Computed values

| Crystal | Symmetry | Method | Isotropic shear modulus μ (Hill approximation) [GPa] | VRH Young's modulus [GPa] | Largest normal-mode wavenumber at the simulation cell's Brillouin-zone center [cm^-1] | Mixing enthalpy with respect to Pnma HfMoGe and Pnma HfTaGe [meV/atom] | Poisson's ratio (Voigt–Reuss–Hill average) | Longitudinal acoustic velocity (polycrystalline average) [km s⁻¹] |
|---|---|---|---|---|---|---|---|---|
| Hf4TaMo3Ge4 | Pm | MACE-MPA-0 (machine-learned potential) | 91.51 | 235.8 | 262.0 | -3.632 | 0.288 | 5.114 |